First-principles data

H2 adsorbed on Al-terminated γ-TiAl(110) precovered with 4.4 N(CH3)2 per nm² (1.37 nm² cell) was studied in rev-vdW-DF2 (remark: this method missed its lab check on clean surfaces), where its binding energy to the surface (negative if bound) equals -0.07 eV and its change in adsorbate binding energy from the clean surface (positive = weakened, negative = strengthened) equals -0.03 eV.

N2H4* on C6H6-precovered Mo(321), 1.2 C6H6 nm⁻² (1.67 nm² cell) was studied in r²SCAN+rVV10//rev-vdW-DF2 (remark: the same calculation in rev-vdW-DF2 missed its lab check on clean surfaces), where its binding energy to the surface (negative if bound) equals -1.88 eV.

Within r²SCAN+rVV10, BCl3 on clean Si(111)-(2×2) with adatoms and rest atoms (coverage 0.65 per nm², intact) (remark: this method missed its lab check; at best metastable, as a reacted form is lower in r2SCAN+rVV10) is found to have a ΔE_ads (negative means binding) of -1.40 eV.

1,3-cyclohexadiene on Ir(111) at a precoverage of 2.9×10¹⁴ PF3 cm⁻² (1.03 nm² cell, chd: 1,3-cyclohexadiene) was studied in optB88-vdW//rev-vdW-DF2 (remark: the same calculation in rev-vdW-DF2 missed its lab check on clean surfaces), where its binding energy to the surface (negative if bound) equals -2.26 eV and its change in adsorbate binding energy from the clean surface (positive = weakened, negative = strengthened) equals 0.13 eV.

Si3H8/NiSi2(111) (Si-terminated, Si precoverage 15.6 nm⁻²) (1.15 nm² cell) was studied in r²SCAN+rVV10//rev-vdW-DF2 (remark: the same calculation in rev-vdW-DF2 missed its lab check on clean surfaces), where its binding energy to the surface (negative if bound) equals -0.45 eV and its change in adsorbate binding energy from the clean surface (positive = weakened, negative = strengthened) equals 0.06 eV.

MoO2Br2/Mo3Si(110) (Si-terminated, Si precoverage 17.7 nm⁻²) (1.35 nm² cell) was studied in r²SCAN+rVV10//rev-vdW-DF2 (remark: the same calculation in rev-vdW-DF2 missed its lab check on clean surfaces; the surface itself rearranges; an adsorbed state may be short-lived; the search may have missed a lower arrangement of the layer), where its binding energy to the surface (negative if bound) equals -2.67 eV.

Within optB88-vdW//rev-vdW-DF2, AlH2(CH3) adsorbed on θ-CuAl2(101) (Al/Cu-terminated) (remark: the same calculation in rev-vdW-DF2 missed its lab check) is found to have a binding energy to the surface (negative if bound) of -1.59 eV and a formation energy w.r.t. Al(s) + CH4(g) + H2(g) of -0.18 eV.

SiH3Cl adsorption on CoSi(100) terminated by both Co and Si, bearing 1.9 preadsorbed ethylcyclopentadienyl ligands per nm² (1.56 nm² cell) was studied in r²SCAN+rVV10//rev-vdW-DF2 (remark: the same calculation in rev-vdW-DF2 missed its lab check on clean surfaces; it may split as it lands; the slab's lower magnetic state isn't used), where its binding energy to the surface (negative if bound) equals -1.80 eV.

GeCl4 precursor or reactant on an unpassivated monoclinic ZrO2(-111) surface (coverage 0.75 per nm², intact) was studied in ωB97M-V//r²SCAN+rVV10 (remark: not checked against measurements; at best metastable, as a reacted form is lower in r2SCAN+rVV10), where its ΔE_ads (negative means binding) equals -1.87 eV.

Within HSE06-D3//r²SCAN+rVV10, Si2Cl6 adsorbed on bare β-Si3N4(0001) (coverage 0.67 per nm², intact) (remark: not checked against measurements; partly dissociated, with a bond stretched by over 18%; the surface is metastable, as it has a lower form; at best metastable, as a reacted form is lower in r2SCAN+rVV10) is found to have a ΔE_ads (negative means binding) of -4.45 eV.

Within ωB97M-V//r²SCAN+rVV10, SiH3(NMe2) adsorbed on fluorinated anatase TiO2(001), with 4.7 terminal F per nm² (coverage 0.78 per nm², intact) (remark: not checked against measurements; the real surface's reconstruction is left out) is found to have a ΔE_ads (negative means binding) of -1.44 eV.

CH4 adsorbed on bare NiO(100) (coverage 0.73 per nm², intact) was studied in rev-vdW-DF2//r²SCAN+rVV10 (remark: not checked against measurements; no Hubbard U), where its ΔE_ads (negative means binding) equals -0.17 eV.